First-principles data

1. ordered In0.5Al1.5O3 (space group R3, no. 146), point defect Si_Al (site 1 of 3), 1 in every 12 substituted: DFT (r2SCAN) (remark: doubtful: it includes the strain energy of another functional's geometry) substitution energy 4.0 eV